Compound  Case  Theory  H–Cl distance (bond formed in the reaction) [Å]  H–Cl Mayer BO (bond made in the reaction)
the reactant complex of the gas-phase silylation IrCl3 + SiHCl3 → Ir(SiCl3)Cl2 + HCl  triplet  ωB97X-D3(BJ)  2.62  0.00